First-principles data

Within r2SCAN, S(N) in wurtzite BN (1 in 18) is found to have a unit cell dimension a of 2.580 Å, a lattice parameter c of 4.280 Å, an average bond length at the dopant site (4 nearest neighbors) of 1.796 Å and a per-atom volume change ΔV/V0 of 4.354 %.
Within r2SCAN, wurtzite GaSb (space group P63mc) is found to have a volume per atom of 28.8 Å³ per atom.